{"compound": "monoclinic Na₃NpO₄(OH)₂·6H₂O", "space_group": "No. 15", "method": "r2SCAN + SOC", "valence-band spin splitting Δv [meV]": 0.00, "coefficient α of the SOC-induced valence-band spin splitting [eV Å]": 0.00, "SOC-induced conduction-band spin splitting [meV]": 0.00, "k-linear conduction-band spin-splitting coefficient [eV Å]": 0.00}
{"compound": "rhombohedral Cs₆PbCl₈", "space_group": "No. 148", "method": "r2SCAN + SOC", "valence-band spin splitting Δv [meV]": 0.00, "coefficient α of the SOC-induced valence-band spin splitting [eV Å]": 0.00, "SOC-induced conduction-band spin splitting [meV]": 0.00, "k-linear conduction-band spin-splitting coefficient [eV Å]": 0.00}
{"compound": "rhombohedral gold(III) oxide chloride (AuOCl)", "space_group": "No. 148", "method": "r2SCAN + SOC", "valence-band spin splitting Δv [meV]": 0.00, "coefficient α of the SOC-induced valence-band spin splitting [eV Å]": 0.00, "SOC-induced conduction-band spin splitting [meV]": 0.00, "k-linear conduction-band spin-splitting coefficient [eV Å]": 0.00}
{"compound": "C12H23NO4", "space_group": "Cc", "method": "r2SCAN + SOC", "valence-band spin splitting Δv [meV]": 0.00, "SOC-induced conduction-band spin splitting [meV]": 0.00}
{"compound": "hexagonal Y₂OSeF₂", "space_group": "No. 176", "method": "r2SCAN + SOC", "valence-band spin splitting Δv [meV]": 0.00, "coefficient α of the SOC-induced valence-band spin splitting [eV Å]": 0.00, "SOC-induced conduction-band spin splitting [meV]": 0.00, "k-linear conduction-band spin-splitting coefficient [eV Å]": 0.00}
{"compound": "orthorhombic Rb₂Cd₅As₄", "space_group": "No. 63", "method": "r2SCAN + SOC", "valence-band spin splitting Δv [meV]": 0.00, "coefficient α of the SOC-induced valence-band spin splitting [eV Å]": 0.00, "SOC-induced conduction-band spin splitting [meV]": 0.00, "k-linear conduction-band spin-splitting coefficient [eV Å]": 0.00}
{"compound": "trigonal Na₂CeAs₂", "space_group": "No. 164", "method": "r2SCAN + SOC", "valence-band spin splitting Δv [meV]": 0.00, "coefficient α of the SOC-induced valence-band spin splitting [eV Å]": 0.00, "SOC-induced conduction-band spin splitting [meV]": 0.00, "k-linear conduction-band spin-splitting coefficient [eV Å]": 0.00}
{"compound": "triclinic C₁₂H₁₂N₂O₄", "space_group": "No. 2", "method": "r2SCAN + SOC", "valence-band spin splitting Δv [meV]": 0.00, "coefficient α of the SOC-induced valence-band spin splitting [eV Å]": 0.00, "SOC-induced conduction-band spin splitting [meV]": 0.00, "k-linear conduction-band spin-splitting coefficient [eV Å]": 0.00}
{"compound": "triclinic C₁₂H₂₆Cl₂N₂O₄Pd", "space_group": "No. 2", "method": "r2SCAN + SOC", "valence-band spin splitting Δv [meV]": 0.00, "coefficient α of the SOC-induced valence-band spin splitting [eV Å]": 0.00, "SOC-induced conduction-band spin splitting [meV]": 0.00, "k-linear conduction-band spin-splitting coefficient [eV Å]": 0.00}
{"compound": "triclinic C₁₆H₁₃NO₃", "space_group": "No. 2", "method": "r2SCAN + SOC", "valence-band spin splitting Δv [meV]": 0.00, "coefficient α of the SOC-induced valence-band spin splitting [eV Å]": 0.00, "SOC-induced conduction-band spin splitting [meV]": 0.00, "k-linear conduction-band spin-splitting coefficient [eV Å]": 0.00}
{"compound": "trigonal Ac₂TeS₂", "space_group": "No. 164", "method": "r2SCAN + SOC", "valence-band spin splitting Δv [meV]": 0.00, "coefficient α of the SOC-induced valence-band spin splitting [eV Å]": 0.00, "SOC-induced conduction-band spin splitting [meV]": 0.00, "k-linear conduction-band spin-splitting coefficient [eV Å]": 0.00}
{"compound": "IrAsBr2", "space_group": "P3m1", "method": "r2SCAN + SOC", "valence-band spin splitting Δv [meV]": 260, "SOC-induced conduction-band spin splitting [meV]": 38}